Computed values

Calculations on the (110) surface of HfTaMn2 in P4/mmm (6.5 Å film) with r²SCAN (remark: doubtful: it includes the strain energy of another functional's geometry) yield a γ_surf of 2.30 J/m2. Calculations on the (11-20) facet of RbNbCl6 in R-3m, no. 166 (film 14.4 angstroms in thickness) with PET-OMAD-S (machine-learned potential) yield a γ_surf of 0.02 J/m2. Calculations on the (010) facet of Cs2PdAuO4 in Amm2, no. 38 (film 7.8 angstroms in thickness) with SevenNet-l3i5 (machine-learned potential) yield a γ_surf of 0.17 J/m2. With HSE, we obtain for the (100) facet of Sc2PdSi2 in P4/mbm, no. 127 (film 12.6 angstroms in thickness) (remark: doubtful: it includes the strain energy of another functional's geometry) a γ_surf of 1.71 J/m2. Calculations on the (110) facet of CoPtCu in I4mm, no. 107 (film 11.3 angstroms in thickness) with N12 (remark: doubtful: it includes the strain energy of another functional's geometry) yield a γ_surf of 2.10 J/m2. With rMS-RPBEl, we obtain for the (110) facet of MoMnFeAl in F-43m, no. 216 (film 6.1 angstroms in thickness) (remark: doubtful: it includes the strain energy of another functional's geometry) a γ_surf of 2.61 J/m2. Calculations on the (100) facet of CoPdP in P4/nmm, no. 129 (film 7.1 angstroms in thickness) with TM (remark: doubtful: it includes the strain energy of another functional's geometry) yield a γ_surf of 2.10 J/m2. Calculations on the (11-20) facet of Ta2NbCN2 in P3m1, no. 156 (film 4.4 angstroms in thickness) with HSE (remark: doubtful: it includes the strain energy of another functional's geometry) yield a γ_surf of 3.29 J/m2.